DFT results

Formula	Symmetry	Case	Method	Density of states within about 0.2 eV of the Fermi level [states/eV per atom]	Largest spin moment on one atom [μB]
BaMn2Al2	I4/mmm	keeping the BaMn2Sn2 lattice	r2SCAN	0.903	4.429